Simulation summary

Calculations on LiBaAgSiS4 [I-4, No. 82] with DFT-r2SCAN yield a mean Bader basin volume (Li) of 3.9 Å³, a mean Bader basin volume (Ag) of 22.4 Å³, a mean Bader basin volume (Ba) of 26.1 Å³, a mean Bader basin volume (Si) of 5.6 Å³ and a mean Bader basin volume (S) of 30.4 Å³.

Calculations on HfAu6Zn5 [P2/m, No. 10] with DFT-r2SCAN yield a mean Bader basin volume (Hf) of 12.8 Å³, a mean Bader basin volume (Au) of 20.8 Å³ and a mean Bader basin volume (Zn) of 11.8 Å³.

With DFT-r2SCAN, we obtain for La2Mn3Cu9As7 [P-6, No. 174] a mean Bader basin volume (La) of 20.9 Å³, a mean Bader basin volume (Mn) of 12.4 Å³, a mean Bader basin volume (Cu) of 13.0 Å³ and a mean Bader basin volume (As) of 20.9 Å³.

With r²SCAN+U, we obtain for MgCr4O8 [R-3m, No. 166] a mean Bader basin volume (Mg) of 5.2 Å³, a mean Bader basin volume (Cr) of 7.3 Å³ and a mean Bader basin volume (O) of 13.6 Å³.

With DFT-r2SCAN, we obtain for C-type InP3O9 [Cc] a mean Bader basin volume (In) of 11.2 Å³, a mean Bader basin volume (P) of 2.8 Å³ and a mean Bader basin volume (O) of 16.6 Å³.

With r²SCAN+rVV10, we obtain for C10H9Cl2NO3 [P-1, No. 2] a mean Bader basin volume (C) of 9.5 Å³, a mean Bader basin volume (H) of 6.2 Å³, a mean Bader basin volume (O) of 15.0 Å³, a mean Bader basin volume (N) of 6.9 Å³ and a mean Bader basin volume (Cl) of 28.6 Å³.

Calculations on HgCd(SeCN)4 [I-4, No. 82] with DFT-r2SCAN yield a mean Bader basin volume (Hg) of 25.1 Å³, a mean Bader basin volume (Cd) of 18.7 Å³, a mean Bader basin volume (C) of 12.1 Å³, a mean Bader basin volume (N) of 21.7 Å³ and a mean Bader basin volume (Se) of 34.5 Å³.

With r²SCAN+rVV10, we obtain for Sr6PtSb2 [P-62m, No. 189] a mean Bader basin volume (Sr) of 23.5 Å³, a mean Bader basin volume (Pt) of 58.6 Å³ and a mean Bader basin volume (Sb) of 56.7 Å³.

Calculations on Ba4SrIr [C2/m, No. 12] with DFT-r2SCAN yield a mean Bader basin volume (Ba) of 47.5 Å³, a mean Bader basin volume (Sr) of 83.7 Å³ and a mean Bader basin volume (Ir) of 39.2 Å³.

Calculations on KCr2Cl6 [P-31m, No. 162] with r²SCAN+U+rVV10 yield a mean Bader basin volume (K) of 21.6 Å³, a mean Bader basin volume (Cr) of 10.1 Å³ and a mean Bader basin volume (Cl) of 30.9 Å³.

With DFT-r2SCAN, we obtain for MnRuRhSn [F-43m, No. 216] a mean Bader basin volume (Mn) of 10.6 Å³, a mean Bader basin volume (Ru) of 17.5 Å³, a mean Bader basin volume (Rh) of 17.4 Å³ and a mean Bader basin volume (Sn) of 15.1 Å³.

With DFT-r2SCAN, we obtain for Nb8W2Mo [C2/m, No. 12] a mean Bader basin volume (Nb) of 16.3 Å³, a mean Bader basin volume (W) of 20.4 Å³ and a mean Bader basin volume (Mo) of 19.1 Å³.

With r²SCAN+rVV10, we obtain for C2H12Cl4N4O2OsS2 [P-4] a mean Bader basin volume (Cl) of 29.5 Å³.

With DFT-r2SCAN, we obtain for Ru2Sb2O7 [Fd-3m, No. 227] a mean Bader basin volume (Ru) of 11.4 Å³, a mean Bader basin volume (Sb) of 14.0 Å³ and a mean Bader basin volume (O) of 11.0 Å³.

Calculations on CaZnSn [P63/mmc, No. 194] with DFT-r2SCAN yield a mean Bader basin volume (Ca) of 15.3 Å³, a mean Bader basin volume (Zn) of 21.9 Å³ and a mean Bader basin volume (Sn) of 38.1 Å³.

Calculations on Zr2CrIr2CuAl2 [P-4m2, No. 115] with DFT-r2SCAN yield a mean Bader basin volume (Zr) of 12.7 Å³, a mean Bader basin volume (Cr) of 13.7 Å³, a mean Bader basin volume (Ir) of 27.8 Å³, a mean Bader basin volume (Cu) of 14.6 Å³ and a mean Bader basin volume (Al) of 8.4 Å³.